Computed values

formula & functional & remark & ΔrE for separately adsorbed species [eV] \\
\hline
surface step RhCl(CO)2* + B* → Rh(CO)2* + BCl* on the (111) face of rhodium & RPBE//rev-vdW-DF2 & this method puts whole depositions too far uphill & -0.69 \\
dissociation of adsorbed Mo(NH)I3 into adsorbed Mo(NH)I2 and I on Mo/N-terminated β-Mo2N(001) & optB88-vdW//rev-vdW-DF2 & this method puts whole depositions too far uphill; the program warned about an electronic state & -0.63 \\